First-principles data

Task: estimate the hybrid DFT (HSE06) result for migration of the Ca_Al–v_Al pair in theta-aluminum(III) oxide (path: the lowest for long-range travel along one line, charge -4) (remark: depends on the cell's size; a rival form or path lies close; not checked against measurements).
Answer: activation volume for migration (positive when the barrier increases with pressure) 10.6 Å^3, strain derivative of the migration barrier for biaxial strain in the (001) plane (tensile positive) -435 meV/% and strain coefficient of the migration energy under uniaxial tension along [100] -46 meV/%

Task: estimate the DFT (PBEsol) result for Zn_i migration in rhombohedral perovskite lanthanum aluminium oxide (path: the lowest for long-range travel, charge +2) (remark: rough, as the host's stress is far from linear; not checked against measurements).
Answer: activation volume for migration (positive when the barrier increases with pressure) 3.2 Å^3, strain derivative of the migration barrier for biaxial strain in the (001) plane (tensile positive) -220 meV/%, lower limit over orientations of the slope of hopping barrier versus tensile strain, uniaxial loading along [100] -330 meV/% and highest change in migration barrier per unit tensile strain over all orientations, uniaxial stress along [100] 123 meV/%

Q: What does DFT (PBEsol) give for Sn migration by the interstitial mechanism in zinc-blende InP (F-43m) (path: the lowest for long-range travel, charge 0) (remark: a rival form or path lies close; the same calculation in r2SCAN missed its lab check)?
A: The activation volume for migration (positive when the barrier increases with pressure) is 0.4 Å^3, the lowest slope of migration energy vs. tensile biaxial strain in the (001) plane among hop orientations is -44 meV/%, the strain derivative of the migration barrier for biaxial strain in the (001) plane (tensile positive), maximum over orientations is 19 meV/%, the lower limit over orientations of the slope of hopping barrier versus tensile strain, uniaxial loading along [110] is -42 meV/% and the highest change in migration barrier per unit tensile strain over all orientations, uniaxial stress along [110] is 10 meV/%.

Q: What does hybrid DFT (HSE06) give for Ta migration by the interstitial mechanism in HfSiO4 (I41/amd) (path: the lowest for long-range travel along one line, charge +2) (remark: a rival form or path lies close; not checked against measurements)?
A: The activation volume for migration (positive when the barrier increases with pressure) is 1.6 Å^3.